{"compound": "gallium vanadate (GaVO4)", "space_group": "C2/m, no. 12", "system": "(001) face, d_slab = 6.2 Å", "method": "PBEsol", "surface energy [J/m²]": 0.38}
{"compound": "Mg7ZnO8", "space_group": "P4/mmm", "system": "Ca substituting for Mg (site 4 of 4), 1 in 28", "method": "AM05", "calculated widest gap near the Fermi level [eV]": 3.018, "calculated gap between filled and empty levels [eV]": 3.018}
{"compound": "LaCrFeP2", "space_group": "I-4m2", "method": "PBEsol+DMFT", "largest lasting moment of a d shell in the paramagnet [μB]": 1.214, "largest instantaneous moment of a d shell [μB]": 2.266}
{"compound": "Pt5ZnAs", "space_group": "P4/mmm, no. 123", "system": "neutral Zn antisite on the As site (Zn_As), 28-atom supercell, elemental reference states", "method": "SevenNet-l3i5 (machine-learned potential)", "defect formation energy [eV]": 0.45}
{"compound": "ZrCuSn", "space_group": "Pnma", "system": "(010) surface, 8.6 Å film", "method": "OFR2", "work function [eV]": 4.15}
{"compound": "laitakarite (Bi4Se3)", "space_group": "R-3m, no. 166", "system": "substitutional Na impurity at the Bi site (Na_Bi) (6-fold site), sublattice concentration 1/16", "method": "SCAN+rVV10", "calculated gap between filled and empty levels [eV]": 0.000}
{"compound": "GaAl5As2Sb4", "space_group": "P3m1, no. 156", "system": "neutral vacant Ga site (Va_Ga), 48-atom supercell", "method": "r2SCAN", "mean outward shift of the defect site's first shell of neighbours [Å]": -0.244, "largest shift of a host atom [Å]": 0.259}
{"compound": "Ru3CuAl2", "space_group": "P-3m1, no. 164", "system": "(10-10) face, d_slab = 10.9 Å", "method": "HSE12s", "calculated band gap [eV]": 0.00}
{"compound": "In4AlN3P2", "space_group": "R3m, no. 160", "system": "(11-20) face, d_slab = 5.5 Å", "method": "PBEsol", "electron affinity [eV]": 4.49}
{"compound": "MgAg2GeS4", "space_group": "I-4, no. 82", "method": "HSE06", "calculated band gap [eV]": 2.45}
{"compound": "Au6Si", "space_group": "P4/mmm, no. 123", "system": "substitutional Pt impurity at the Au site (Pt_Au) (site 2 of 3), sublattice concentration 1/24", "method": "PBEsol", "substitution energy [eV]": 0.30}
{"compound": "PtAu5", "space_group": "Cmmm", "system": "(010) surface, 17.9 Å film", "method": "r2SCAN", "remark": "doubtful: the k-mesh, or the interpolation on it, may be too coarse", "work function [eV]": 5.12}